MACE-MPA-0+D3(BJ) (machine-learned potential) gives Sn$_{3}$SSe$_{5}$ in #146 (strained +1.2% in shear between [1$\bar{1}$00] and [11$\bar{2}$0]) an energy difference ΔE with respect to the unstrained lattice of 0.365 meV per atom and a tangential stress of 0.390 GPa. r2SCAN predicts that wurtzite BP in #186 (uniaxial strain ε = +1.6% along [0001]) has an energy difference ΔE with respect to the unstrained lattice of 4.191 meV per atom and a uniaxial stress σ (positive in tension) of 7.292 GPa.